Calculated properties

formula; system; functional; remark; IIR per cell (E ⊥ surface) [km/mol]
α-cristobalite SiO2(101) with 4.9 single silanols per nm²; "band of the symmetric Si-C stretch of CH3 bonded to Si (mixed with the symmetric Si-O stretch of O bonded to two Si; one mode per cell) at the reacting site before the step O-SiMe3* + SiH2(NEt2)2 → O-SiH2(NEt2)* + SiMe3(NEt2) (earlier: SiMe3(NMe2) binds at O-H and loses NMe2 as HNMe2), 1.6 nm² cell"; DFT-PBEsol; "not checked against measurements; less sure, as it couples to atoms that were held"; 5.6